Calculated properties

1. Al2CS [R-3m]: PET-OMAD-S (machine-learned potential) formation energy -0.45 eV per atom
2. AlFe3Co2Ni2 [I4mm]: PBEsol formation energy -0.14 eV per atom
3. NaGaF4 [Cmcm]: PBEsol+D3 (remark: doubtful: it includes the strain energy of another functional's geometry) formation energy -2.73 eV per atom
4. ScInGaN3 [P2_1/m]: PET-OMAD-S (machine-learned potential) formation energy -0.66 eV per atom
5. In3Sb2P [I-4m2]: r2SCAN formation energy -0.23 eV per atom
6. La2Ru6Si3Ge [P-6m2]: PET-OMAD-S (machine-learned potential) formation energy -0.58 eV per atom
7. BiSbSe3 [R3m], sheet, layer number N = 1: PET-OMat-S+D3(BJ) (machine-learned potential) formation energy -0.27 eV per atom
8. TaNb2VO8 [C222]: PBE formation energy -2.54 eV per atom
9. CsTlSnF6 [P3m1]: LDA (remark: doubtful: it includes the strain energy of another functional's geometry) formation energy -2.64 eV per atom
10. Mn2SbBi [P-6m2]: SevenNet-0 (machine-learned potential) formation energy 0.10 eV per atom
11. GaAl2PAs2 [P3m1]: r2SCAN (remark: doubtful: it includes the strain energy of another functional's geometry) formation energy -0.61 eV per atom
12. cubic Ag2O [Pn-3m]: BLYP (remark: doubtful: it includes the strain energy of another functional's geometry) formation energy -0.15 eV per atom; vs measured: formation enthalpy = -30.56 kJ/mol (298 K)